Calculated properties

Compound  Symmetry  Case  Method  Result
ordered Hf₀.₇₅Zr₀.₂₅O₂  I-42m  biaxially strained by -1% in the (001) plane  DFT (r2SCAN)  volume 11.0 Å³ per atom
ordered Ti₅Zn₄Al₀.₅Ga₀.₅  I4/mmm  -  DFT (PBEsol)  density of states within about 0.4 eV of the Fermi level 0.952 states/eV per atom
mercury(II) chloride  R-3m  fixed CdCl₂ cell  optB88-vdW  bulk modulus 30 GPa
WRh₂  I4/mmm  -  RPA@r2SCAN  formation energy -0.14 eV per atom
Ca₂Ir₄InSi₃  P-4m2  -  AM05  calculated band gap 0.00 eV
W3SiC  Cmcm  -  DFT (r2SCAN)  density of states within about 0.2 eV of the Fermi level 0.636 states/eV per atom
Ba2HgMoO6  I4/m  -  CHGNet 0.3.0+D3(BJ) (machine-learned potential)  lowest optical phonon at the zone centre (negative if imaginary) -50.32 cm⁻¹
ordered Sn₀.₂Si₀.₈C  P3m1  -  DFT (PBEsol)  volume 11.4 Å³ per atom